First-principles data

Within DFT-PBEsol, the ordered ZnSe0.2Te0.8(100) surface in Imm2, No. 44 (4.2 Å thick film) is found to have a mean NN distance of 2.484 Å, a distance between the top and bottom atomic planes of the slab of 2.890 Å and a shortest interatomic distance d_min of 2.366 Å.

Within PBE+D3(BJ), the zinc-blende InP(110) surface in F-43m, No. 216 (8.4 Å thick film) is found to have an IP of 5.33 eV. In the lab, it shows an ionisation energy of 5.69 eV ((110) face, photothreshold).

the K2PdCl6(111) surface in Fm-3m, No. 225 (23.0 Å thick film) was studied in DFT-PBE, where its theoretical E_g equals 1.21 eV.

The Sb(Se) defect (site 1 of 2) in Ga4TeSe2S in P3m1, No. 156 (1 in every 8 substituted) was studied in r²SCAN+D3(BJ) (remark: doubtful), where its net spin magnetization integrated over the cell equals 0.110 μB and its largest on-site spin moment equals 0.024 μB.